* YF3 (Pm-3m), In substituting for Y, 1 in 8: GGA-PBE (remark: doubtful: it includes the strain energy of another functional's geometry) substitution energy 6.59 eV
* NiPtGeSi (Pmm2, No. 25): PET-OMat-S (machine-learned potential) E_form -0.33 eV atom⁻¹
* ZnHgSSe (112̄0) (R3m, No. 160), thickness t = 4.1 Å: GGA-PBE E_vac − E_CBM 3.95 eV
* V₂Ti₂SiGe₃ (Fmm2, No. 42): TPSS (remark: doubtful: it includes the strain energy of another functional's geometry) E_form -0.39 eV atom⁻¹